Computed values

(100)-oriented Ta2Ni3 surface (space group P4/nmm), 9.4 Å thick film by HSE06 hybrid DFT → density of states within about 0.2 eV of the Fermi level 0.539 states/eV per atom
InAl2B2As5 (space group Cm), Pb substituting for Al (site 2 of 2), 1 in 6 by HSE06 hybrid DFT → calculated gap between filled and empty levels 0.000 eV
Pt5SSe4Te5 (space group P3m1), Br substituting for Se (site 4 of 4), 1 in 12 by r²SCAN+D3(BJ) → lattice constant a 3.880 Å, lattice constant c 26.01 Å, mean distance from the doped site to its 3 nearest neighbours 2.771 Å, change in volume per atom 1.274 %
Au2Ag3 (space group Fdd2) by DFT (PBEsol) → volume 17.0 Å³ per atom